Calculations on an O atom (bonded to 1 In and 3 Zn at 1.94 to 2.20 Å) in amorphous InGaZnO4 (defect-free, quenched sample 5) with HSE06 on r2SCAN geometries (remark: such values missed their lab check; a learned potential made the glass) yield a ¹⁷O quadrupole coupling C_Q (eQV_zz/h) of 3.62 MHz.